CrH (P63/mmc): theory against experiment

Formation energy
- calculated, r2SCAN: 0.043 eV/atom
- expt.: -6 kJ/mol, or -0.031 eV/atom (formation enthalpy, 298 to 423 K)

Bulk modulus
- calculated, r2SCAN: 84 GPa
- expt.: 248 GPa (298 K, DAC XRD compression)